orthorhombic tridymite (SiO2) in C2221, +3.6% shear strain between [001] and [100] by HSE06 (remark: doubtful) => hole mass (harmonic mean over directions) 2.102 m_e
InGaB4As6 in Cm by r²SCAN => calculated band gap 0.55 eV